Calculated properties

- 4H-silicon carbide, substitutional beryllium impurity at the silicon site, 4H polytype, hexagonal (h) Si site, charge -2: HSE06 minimum principal value of the onsite force-constant tensor Φ_ii of the beryllium atom 10.6 eV/Å², Be self-force constant in the principal direction of intermediate stiffness 11.2 eV/Å², maximum principal value of the onsite force-constant tensor Φ_ii of the beryllium atom 11.2 eV/Å²
- beta-Si3N4 (P63/m), Be on Si's site, charge -2: PBEsol minimum principal value of the onsite force-constant tensor Φ_ii of the beryllium atom 12.0 eV/Å², Be self-force constant in the principal direction of intermediate stiffness 13.2 eV/Å², maximum principal value of the onsite force-constant tensor Φ_ii of the beryllium atom 14.0 eV/Å²